Calculated properties

Q: What does r2SCAN give for calcium indate (space group Fd-3m)?
A: The ΔH_f is -2.25 eV per atom.